First-principles data

DFT-PBEsol gives CdYNaN2 (space group P-4m2) a calculated E_gap of 0.00 eV.

GFN1-xTB (tight binding) predicts that WSSe (space group P-6m2) (P-6m2-ordered, unlike-pair fraction 35%) has a V/N of 17.8 Å³/atom.

PET-OMat-S (machine-learned potential) predicts that InBN2 (space group R3m) has a V/N of 10.8 Å³/atom.

PBE+D3(BJ) gives a two-dimensional (2D) nanosheet of SnMo3Se8 a calculated E_gap of 0.00 eV.

DFT (LDA) predicts that Cr2WMoBa4O12 (space group I4/mmm) (remark: not the ground state) has an average DOS within approximately ±0.4 eV of the Fermi level of 0.345 states/eV per atom, a spin polarization near the Fermi level of 28.04 % and a max. atomic spin moment ms of 2.119 μ_B.

DFT-r2SCAN gives SnGeSi2O8 (space group Immm) (+2% uniaxial strain parallel to [100]) a conduction-band effective mass of 0.32 m0.

PBE0@PBE gives ZnTa2O6 (space group C2/m) (at 5 GPa) a calculated E_gap of 6.53 eV. As measured, ZnTa2O6 (Pbcn) at ambient pressure has a band gap of 4.36 eV.

SevenNet-0 (machine-learned potential) predicts that Pb2GeTe3 (space group P3m1) (remark: doubtful) has a formation energy from the elements of -0.31 eV atom⁻¹.